DFT results

Formula & Space group & Functional & Result \\
\hline
trigonal Rh2Ir & P-3m1, #164 & DFT-r2SCAN & bare Drude plasma energy 9.58 eV; minimum unscreened plasma energy over polarizations 9.12 eV; localized surface plasmon resonance quality factor −ε_1/ε_2 at 633 nm 0.92; total solar absorptance of an opaque surface 17 %; luminous transmittance T_lum for a 10 nm thin film 9 %; energy width ΔE of the hyperbolic window 0.00 eV \\
tetragonal AcAu3Si & I4mm, #107 & DFT-r2SCAN & DOS(E_F) (with SOC) 0.46 per eV per atom \\